formula  method  remark  activation barrier from the separately adsorbed reactants [eV]
the reaction Mo(N(CH3)2)4* + H* → Mo(N(CH3)2)3* + HN(CH3)2* on Mo(110)  optB88-vdW//rev-vdW-DF2  the same calculation in rev-vdW-DF2 missed its lab check  1.42
reaction CH3C(C)CHC(CH3)CH2O* + O* → CH3C(C)CHC(CH3)CHO* + OH* on the Ru(0001) surface  RPBE//rev-vdW-DF2  -  1.83
the reaction CH2CHCHO* + O* → CH2CHCO* + OH* on Rh(111)  r²SCAN+rVV10//rev-vdW-DF2  the same calculation in rev-vdW-DF2 missed its lab check; the slab's lower magnetic state isn't used  1.65